Calculated properties

Task: estimate the vdW-DF2 result for HCOOH adsorbed on bare Ti(0001) (coverage 0.84 per nm², intact) (remark: at best metastable, as a reacted form is lower in r2SCAN+rVV10).
Answer: shortest bond from adsorbate O to surface Ti 2.07 Å